Simulation summary

rhombohedral thallium bismuth telluride (TlBiTe2) (R-3m)
functional: derived from perturbation theory for the dielectric response (r2SCAN)
maximum principal refractive index n_max: 4.91
⟨Z*⟩(Bi): 6.94 e

rhombohedral MgSn3Ge4Te8 (R3m)
functional: derived from perturbation theory for the dielectric response (r2SCAN)
maximum principal refractive index n_max: 6.54
⟨Z*⟩(Ge): 6.50 e

rhombohedral PbGeTe2 (R3m)
functional: derived from perturbation theory for the dielectric response (r2SCAN)
maximum principal refractive index n_max: 5.67
⟨Z*⟩(Ge): 6.13 e

monoclinic vanadium pentoxide (V2O5) (C2)
functional: derived from perturbation theory for the dielectric response (r2SCAN)
maximum principal refractive index n_max: 2.66
maximum principal value of the vanadium Born effective charge tensor: 9.74 e

monoclinic Ag2ZnSnTeS3 (Cm)
functional: derived from perturbation theory for the dielectric response (r2SCAN)
maximum principal refractive index n_max: 2.86
⟨Z*⟩(Sn): 3.12 e

trigonal tungsten sulfoselenide (WSeS) (P31m)
functional: derived from perturbation theory for the dielectric response (r2SCAN)
maximum principal refractive index n_max: 4.10
⟨Z*⟩(W): 2.13 e